First-principles data

PtSTe (P3m1)
functional: PBEsol
volume per atom: 20.2 Å3/atom

In₂BP₃ (Imm2)
functional: PBEsol
volume per atom: 19.9 Å3/atom